Ge dangling bond back-bonded to three Si atoms near the SiO2/relaxed Si0.75Ge0.25(001) interface, 0.5 Å into the Si0.75Ge0.25 from interface 2, total charge 0, reaction: Ge• + H2O → Ge-OH + H | DFT-HSE06 (remark: one path at one site in one model; the released atom ends up bonded, not free; the products have a lower arrangement; not checked against measurements) | relative energy of the final state (zero: separated neutral dangling bond and H2O gas molecule): 1.27 eV
germanium dangling bond back-bonded to three germanium atoms near the interface of GeO2 with Ge(001), 1.5 Å into the Ge from interface 2, total charge 0, reaction: Ge• + H2O → Ge-OH + H | r2SCAN+rVV10 (remark: one path at one site in one model; the end is hardly a minimum; not checked against measurements) | relative energy of the final state (zero: separated neutral dangling bond and H2O gas molecule): 1.21 eV